Calculated properties

1. Ba2CuO3 [Immm], Bi incorporated on the Cu sublattice (Bi_Cu), 20% Bi: r²SCAN a-axis lattice constant 3.830 Å, unit-cell edge length b 4.141 Å, c lattice constant 13.31 Å
2. Al5P4As [Cm], neutral P vacancy (V_P) (site 3 of 4), 50-atom cell, from the pure elements: HSE formation energy E_f 4.85 eV
3. CdHgZn5Te7 [R3m]: GGA-PBEsol calculated widest band gap in the vicinity of the Fermi level 0.451 eV, calculated highest occupied to lowest unoccupied eigenvalue gap 0.451 eV
4. Hf2CSb [R-3m], (11-20) surface, 10.1 Å film: GGA-PBEsol electronic density of states near the Fermi level (within about 0.2 eV) 0.560 states/eV per atom